Computed values

When the reaction Hf(NEtMe)4 → Hf(NEtMe)3* + NEtMe* (Hf(NEtMe)4 = tetrakis(ethylmethylamido)hafnium) at a full inhibitor layer of pyridine (bound by pyridine → C5H4N* + ½ H2; 4.7 per nm²) on bare (111) face of copper (A = 1.48 nm², P = 10 Pa) is calculated with transition-state theory on optB88-vdW//r²SCAN+rVV10 (remark: not checked against measurements; a surface atom is drawn up, over an unknown barrier; from a constrained structure, not a true saddle; the final products' energy is unknown; with estimated vibrations), the log10 of the net rate per site in s⁻¹ at 150 °C, for this reaction in the absence of competing ones is -35.1, the log10 of the net rate per site in s⁻¹ at 250 °C, for this reaction in the absence of competing ones is -29.5 and the log10 of the net rate per site in s⁻¹ at 350 °C, for this reaction in the absence of competing ones is -25.7. We ran transition-state theory on HSE06-D3(BJ)//r²SCAN+rVV10 on the reaction B2H6 → B2H5* + H* (in which further bonds part too, opening one of the surface's Si-O bonds) on amorphous SiO2 after drying, with exposed, strained Si and a free OH coverage of 1.4 per nm² (A = 1.45 nm², P = 10 Pa) (remark: r2SCAN+rVV10 missed its lab check on sticking probabilities; one patch of a glass that a learned potential made; other bonds change too; the product can fall back, so it assumes a further step that takes 1 s; the slab has a lower form) and found that its log10 of the net rate per site in s⁻¹ at 150 °C, for this reaction in the absence of competing ones is -1.3, its log10 of the net rate per site in s⁻¹ at 250 °C, for this reaction in the absence of competing ones is -0.9, its log10 of the net rate per site in s⁻¹ at 350 °C, for this reaction in the absence of competing ones is -0.6 and its log10 of the net rate per site in s⁻¹ at 450 °C, for this reaction in the absence of competing ones is -1.5. When the reaction SiMe(NMe2)3 → C7H20N3Si* + H* (by C-H scission, on the surface's metal atoms; SiMe(NMe2)3 = tris(dimethylamino)(methyl)silane) on bare TiN(100) slab (A = 1.16 nm², P = 10 Pa) is calculated with transition-state theory on r²SCAN+rVV10 (remark: this method missed its lab check on sticking probabilities; assumes that the H is carried off), the log10 of the net rate per site in s⁻¹ at 150 °C, for this reaction in the absence of competing ones is -7.9, the log10 of the net rate per site in s⁻¹ at 250 °C, for this reaction in the absence of competing ones is -7.3, the log10 of the net rate per site in s⁻¹ at 350 °C, for this reaction in the absence of competing ones is -6.8 and the log10 of the net rate per site in s⁻¹ at 450 °C, for this reaction in the absence of competing ones is -6.5. We ran transition-state theory on r²SCAN+rVV10 on the reaction Mo(NMe2)4 → C8H23MoN4* + H* (by C-H scission; Mo(NMe2)4 = tetrakis(dimethylamido)molybdenum) at a full inhibitor layer of acetylacetone (enol) (bound by Hacac → C5H7O2* + ½ H2; 2.7 per nm²), less one molecule per cell, on bare (110) face of tungsten (A = 1.48 nm², P = 10 Pa) (remark: not checked against measurements; an unconfirmed saddle; assumes that the H is carried off; with estimated vibrations) and found that its log10 of the net rate per site in s⁻¹ at 150 °C, for this reaction in the absence of competing ones is -0.1, its log10 of the net rate per site in s⁻¹ at 250 °C, for this reaction in the absence of competing ones is -1.3 and its log10 of the net rate per site in s⁻¹ at 350 °C, for this reaction in the absence of competing ones is -2.0.